DFT results

- lone Ag adatom at a step of W(110) whose edge runs along a close-packed row: transition-state theory on r2SCAN+rVV10 (remark: this method missed its lab check on barriers; the slab's magnetism may be an artefact) Γ_hop per path on the terrace at 25 °C 3.7e+08 s⁻¹, Γ_hop per path on the terrace at 100 °C 1.8e+09 s⁻¹, Γ_hop per path on the terrace at 250 °C 1.1e+10 s⁻¹, Γ_hop per path on the terrace at 400 °C 2.9e+10 s⁻¹
- In-Ga-Zn oxide (amorphous, 2:1:2 metal atomic ratio), O atom (bonded to 2 In and 2 Zn; 2.85 Å from the defect) at an O vacancy holding two H (charge 0; as two H on metals; the missing O was bonded to 2 In, 1 Ga and 1 Zn; nearest metals Zn at 1.9 Å, In at 2.2 Å, Ga at 2.3 Å, In at 2.6 Å and Zn at 3.1 Å): LAK on r2SCAN geometries (remark: such values missed their lab check; a learned potential made the glass; includes a lasting rearrangement of the glass) ¹⁷O quadrupolar coupling constant C_Q -1.27 MHz
- a-GaZnO (Ga:Zn = 1:1), O atom (neighbours Ga at 1.83 Å (which has 4 O), Zn at 2.07 Å (4 O), Zn at 2.07 Å (4 O), Zn at 2.08 Å (3 O); 3.25 Å from the defect) at an O vacancy (charge +1; the missing O was bonded to 2 Ga and 1 Zn; nearest metals Ga at 1.5 Å, Ga at 2.0 Å, Zn at 2.1 Å, Ga at 3.3 Å and Ga at 3.4 Å): r²SCAN (remark: a learned potential made the glass; this form is never the stable one in HSE06) s contribution to the local spin moment in the PAW sphere 0.004 electrons, α minus β p-electron population in the atom's PAW sphere 0.052 electrons
- H-terminated Si(110) (one H per surface Si atom), etch step (*Si)(*SiH)2SiH + HF(g) + H2O(g) → (*Si)(*SiH)2SiF + H2(g) + H2O(g) (HF replacing H, with H2O as the proton's relay), 1.25 nm² cell: r2SCAN+rVV10 dipole change Δμ per cell along the outward surface normal (TS minus starting surface) 0.24 e Å, TS Hirshfeld charge (reacting Si atom) 0.13 e, TS Hirshfeld charge (reacting F atom) -0.21 e, TS Hirshfeld charge (reacting O atom) -0.11 e, change in perpendicular dipole moment per cell from the starting surface to the end of the step (positive towards the vacuum, any evolved gas removed) -0.10 e Å
- Cu3Al in Pmmn, 0.2 at.% excess Cu, with the a axis shorter than b: PBEsol + transition-state theory with r2SCAN vibrations (remark: the same calculation in r2SCAN missed its lab check on diffusion in compounds; leaves out a mechanism that could be faster; a lower path may exist) activation energy for net-transport (non-tracer) diffusion of whole formula units along the a axis at 300 °C 2.54 eV, log10 of the mass-transport (not tracer) diffusion coefficient of whole formula units in cm²/s at 100 °C along the a axis -32.1, log10 of the mass-transport (not tracer) diffusion coefficient of whole formula units in cm²/s at 300 °C along the a axis -21.5, log10 of the mass-transport (not tracer) diffusion coefficient of whole formula units in cm²/s at 400 °C along the a axis -18.1
- a-InGaZnO4, Ga atom (bonded to 4 O; 2.57 Å from the defect) at an O vacancy (charge +2; the missing O was bonded to 2 In and 1 Ga; nearest metals Ga at 2.1 Å, In at 2.5 Å, In at 2.5 Å, Ga at 2.6 Å and Ga at 3.3 Å): r²SCAN (remark: not checked against measurements; a learned potential made the glass; without the cell's charged background, about 0.2 eV higher per unit of positive charge; with the core hole its sign may differ) initial-state Ga 1s core-level binding energy shift relative to the Ga average in the defect-free film 0.05 eV, initial-state ΔBE(Ga 1s) vs. the same atom without the defect 0.22 eV
- rock-salt titanium nitride, Ga-for-Ti substitution (Ga_Ti): r²SCAN (remark: not checked against measurements) diagonal component of the isotropic elastic dipole tensor, P_11 = P_22 = P_33 (positive for lattice expansion) 0.9 eV
- In-Ga-Zn oxide (amorphous, 3:1:2 metal atomic ratio), O atom (bonded to 3 In and 1 Zn; 3.27 Å from the defect) at an O vacancy (charge +2; the missing O was bonded to 3 In and 1 Zn; nearest metals Zn at 1.9 Å, In at 2.3 Å, In at 2.4 Å, In at 2.6 Å and In at 3.4 Å): HSE06 on r2SCAN geometries (remark: such values missed their lab check; a learned potential made the glass; includes a lasting rearrangement of the glass) ¹⁷O quadrupolar coupling constant C_Q 0.71 MHz
- splitting of surface-bound IrH into adsorbed iridium and hydrogen atoms on Ir(111): rev-vdW-DF2 breaking Ir-H bond distance at the TS 2.80 angstrom, rigid-slab imaginary frequency at the first-order saddle point, given as a positive number 110 cm^-1, net charge on the adsorbate at the saddle point (Bader partitioning) -0.09 e, zero-point energy contribution to the forward activation barrier -0.04 eV
- gas-phase dissociative ionization e⁻ + SnMe3(NC4H8) → SnMe2(NC4H8) + CH3⁺ + 2 e⁻, ligand: pyrrolidino: B2GP-PLYP-D3(BJ)//ωB97X-D3(BJ) (remark: not checked against measurements) thermodynamic energy threshold E_thr at 0 K 12.54 eV
- silicon substituting for zinc together with added hydrogen near the amorphous Al2O3/amorphous InGaZn4O7 interface, 2.6 Å into the amorphous InGaZn4O7 from interface 1: TASK (remark: one site in one model; one charge is only metastable; the glass itself may hold the carrier; includes a wider rearrangement of the stack; the same calculation in HSE06 missed its lab check) thermodynamic charge-state transition energy (+3/+2) measured from the valence band top of amorphous InGaZn4O7 3.10 eV
- a-SiO2 with OH coverage of 4.1 nm⁻², C atom (in a molecule with no bond to the surface; bonded to 3 C and Ru; one of 3 alike) of intact adsorbed (2,4-dimethylpentadienyl)(ethylcyclopentadienyl)ruthenium, coverage 0.69 per nm²: HSE06 ΔSCF on r2SCAN+rVV10 geometries (remark: not checked against measurements; one small patch, and a learned potential made the glass; the surface is metastable, as it has a lower form) core-level C 1s binding-energy shift (relative to C bonded to 3 C and Ru in gaseous Ru(EtCp)(dmpd), 1.43, 1.43, 1.50 and 2.15 Å from its heavy neighbours) 0.20 eV
- aqueous [VO(C2H5NO2)(OH)2(H2O)2]⁺, distorted octahedral, singlet, ligand bound by 1 carboxyl O, protonated at amine N; ligand, in any protonation state: glycinate: B3LYP-D4/C-PCM with no outer waters largest harmonic wavenumber 3839 cm^-1
- bare Co(0001), ordered monolayer of the thiol C11H24S (R-SH → RS* + ½ H2, R = undecyl), 4.76 molecules per nm², 1 per cell: rev-vdW-DF2 number of gauche dihedrals in the tail chains 0 per cell, mean number of surface anchoring bonds 3 per molecule, average length of the bonds between the molecule's sulfur and surface cobalt 2.26 angstrom
- Sc-doped wurtzite AlN with Sc on 25% of cation sites, (0001) film at +2% biaxial strain, one quasi-random Al36Sc12N48 cell, uniform polarization reversal through the layered hexagonal structure: r2SCAN+rVV10 transition-state cell volume normalised by the number of cation sites 20.43 Å^3, (c/a)_TS 1.332, calculated band gap (at the transition state) 2.04 eV
- the reaction cyclo[CH2CH2CH2CHCH]* → cyclo[CH2CH2CHCHCH]* + H* on Si-terminated hexagonal MoSi2(10-11): optB88-vdW//rev-vdW-DF2 (remark: the same calculation in rev-vdW-DF2 missed its lab check; a much lower path may exist) activation energy from the adsorbed reactant 1.56 eV, saddle-point energy with respect to the gaseous reactant 0.11 eV